First-principles data

Crystal; Space group; Method; Result
Na2Mn2(C2O4)(SO3)2·2H2O; C2/c; r2SCAN+U+rVV10; "shortest H–O bond length 0.98 Å; shortest C–O bond length 1.25 Å; shortest S–O bond length 1.53 Å; shortest Mn–O bond length 2.14 Å; shortest Na–O bond length 2.31 Å"
Ba2Pt3Zn; Pmm2; r2SCAN; "interband contribution to ε2 at 3 eV 12; interband contribution to ε2 at 5 eV 5.9"
Ba2MgGa2; Immm; r2SCAN; "main component Vzz of the EFG tensor at Ba -3.65 ×10²¹ V/m²; Ba quadrupolar asymmetry parameter ηQ 0.62; absolute value of the nuclear quadrupole coupling constant of barium 20.8 MHz; frequency of the uppermost Ba NQR line 11.1 MHz; main component Vzz of the EFG tensor at Mg 2.82 ×10²¹ V/m²; Mg quadrupolar asymmetry parameter ηQ 0.73"
Rb3MnS3; P21/c; r2SCAN+rVV10; "mean Bader atomic volume of rubidium 28.8 Å3; mean Bader atomic volume of manganese 12.4 Å3; mean Bader atomic volume of sulfur 36.8 Å3"